First-principles data

Crystal, Space group, Method, Result
TlI, Fm-3m, "r²SCAN+rVV10, averaged at 300 K", direction-averaged hole mass 0.39 m_0
Ag2PdBr6, #148, r²SCAN+rVV10, crystallographic density Dx 5.77 g/cc; energy relative to competing phases -31 meV/atom; atomization energy per atom 2.56 eV/atom
Pb4OSe3, #59, r²SCAN+rVV10, electron density-of-states effective mass 0.66 m_0; lightest principal electron mass 0.15 m_0; effective electron mass mn* in the direction of largest mass 8.48 m_0; interband spacing to the next-higher band at the electron band edge 0.22 eV; density of states effective mass of holes mdh 1.47 m_0; effective hole mass mh* along the direction of smallest mass 0.23 m_0
TaNbB2O8, #119, r²SCAN, "maximum electromechanical coupling coefficient k_t² 0.0 %; maximum longitudinal piezoelectric strain coefficient 0.1 pC/N; piezoelectric coefficient e33 along the direction of its maximum 0.04 C/m²; maximum effective transverse piezoelectric coefficient e31,f 0.05 C/m²; largest g33 over all crystal orientations 0.8 mV m/N; maximum energy harvesting figure of merit e31,f²/ε 0.0 GPa"